According to DFT-r2SCAN, cesium sodium gadolinium iodide (Cs2NaGdI6) (Fm-3m) has a B0 of 14 GPa. According to DFT-r2SCAN, lutetium silver germanide (LuAgGe) (P-62m) has a B0 of 98 GPa. According to r2SCAN+rVV10, strontium cadmium oxide (SrCdO2) (R-3m) has a B0 of 120 GPa. At the r2SCAN+rVV10 level, praseodymium uranium nitride (Pr4UN5) (I4/m) shows a B0 of 150 GPa.